Compound; Case; Method; Remark; Result
Mo incorporated on the Si sublattice where Si-terminated CoSi₂(111) meets Ta-terminated WC-type TaN(0001) in a coincidence lattice; solute coverage 1 atom per 0.86 nm², 7:12 coincidence cell, 10.9° rotation, TaN strained -2.2% and -2.2%; PBEsol; "not checked against measurements; an idealized interface, with no sites tried inside the TaN; may depend strongly on the coverage; the solute relaxes over 1 Å off that site"; segregation energy at the most stable site, relative to a substitutional site in bulk CoSi₂ (negative = favorable segregation) -0.55 eV
Sb substitution for Si at the Si-terminated CoSi₂(111) ∥ bilayer graphene CSL interface; most compressed Si site, substitutional, solute density 1 per 1.10 nm², matching ratio 3:7 surface cells, θ = 10.9°, graphene strain of 0.1% and 0.1%; r²SCAN+rVV10; "not checked against measurements; an idealized interface, with no sites tried inside the graphene"; E_seg relative to a substitutional site in bulk CoSi₂ (negative if bound) 0.00 eV